Calculated properties

Compound	Space group	Method	Result
MgTaN2	P4/mmm, #123	r²SCAN	average Mg Bader charge 1.72 e; average Ta Bader charge 2.28 e; average N Bader charge -2.00 e
AuBiSb	P213, #198	r²SCAN+rVV10	average Au Bader charge -0.69 e; average Bi Bader charge 0.44 e; average Sb Bader charge 0.26 e
C4H9CuNO3	P21/c	r²SCAN+rVV10	average N Bader charge -1.13 e; average H Bader charge 0.11 e; average Cu Bader charge 1.18 e; average C Bader charge 0.65 e; average O Bader charge -1.22 e
M-type GdTaO4	C2/c, #15	r²SCAN	average Gd Bader charge 2.24 e; average Ta Bader charge 2.95 e; average O Bader charge -1.30 e